{"formula": "m-zirconia", "case": "complex formed by a chlorine atom occupying an oxygen lattice site and a calcium atom occupying a zirconium lattice site, charge 0, spin 1/2, on the O site with 3 Zr at a mean 2.09 Å, about C1 symmetry, nucleus: Zr with 7 O at 2.05 to 2.25 Å, 4.5 Å from the atom with the most spin", "xc": "DD-PBE0 on HSE06 geometries", "remark": "this charge is never the stable one", "e²qQ/h (⁹¹Zr) [MHz]": -24.0, "Voronoi spin population of the atom [electrons]": 0.003}